crystal & symmetry & system & theory & flat-lens zone efficiency η under 532 nm illumination [%] \\
\hline
monoclinic ordered Hf$_{0.5}$Ti$_{0.5}$Nb$_2$O$_4$N$_2$ & Pc & - & Meep, on r2SCAN with the gap of HSE06 & 80 \\
orthorhombic YAlSeS$_2$ & Pnma & - & Meep, on r2SCAN+rVV10 with the gap of HSE06 & 80 \\
monoclinic PbTi$_2$GeW$_2$O$_{12}$ & Pc & - & Meep, on r2SCAN with the gap of HSE06 & 69 \\
rhombohedral SrHg$_3$Ti$_4$O$_{12}$ & R3 & - & Meep, on r2SCAN with the gap of HSE06 & 66 \\
trigonal TiSi$_{15}$C$_{16}$ & P3m1 & - & Meep, on r2SCAN with the gap of HSE06 & 72 \\
orthorhombic BaCaZnTe$_3$ & Pnma & - & Meep, on r2SCAN with the gap of HSE06 & 77 \\
tetragonal Hf$_2$TiO$_6$ & P4$_2$/mnm & - & Meep, on r2SCAN with the gap of HSE06 & 39 \\
tetragonal Ac$_2$O$_2$Te & I4/mmm & - & Meep, on r2SCAN+rVV10 with the gap of HSE06 & 62 \\
rhombohedral AgBiHfTiO$_6$ & R3 & - & Meep, on r2SCAN with the gap of HSE06 & 48 \\
Zn2SiSe4 & I-4 & gap: G0W0, wavelength: 532, pitch: 239, height: 266 & Meep, on r2SCAN+rVV10 with the gap of G0W0 from r2SCAN & 68 \\
Ba2SrTe3 & Immm & - & Meep, on r2SCAN with the gap of HSE06 & 63 \\
monoclinic Th$_4$TiGe$_4$MoN$_{14}$ & Cm & - & Meep, on r2SCAN with the gap of HSE06 & 68 \\